Crystal & System & Theory & Remark & Distance from the attacked Y to the leaving O [Å] & Distance from the attacked Y to the molecule's Cl [Å] & Distance from the molecule's Cl to the transferred H [Å] & Distance from the leaving O to the transferred H [Å] \\
\hline
Y$_2$O$_3$ (amorphous) & reaction Y-O + HCl → Y-Cl + H-O of one molecule with one Y-O bond, at one 2.16 Å bond picked as typical, with the attacked Y bonded to 5 O, and the leaving O to 4 Y at angles of 103°, 116° and 137° to the bond, in the product & r2SCAN+rVV10 & a learned potential made the glass; other bonds change too; the molecule falls apart with no barrier; the attacked bond doesn't fully break & 2.49 & 2.74 & 2.04 & 0.97 \\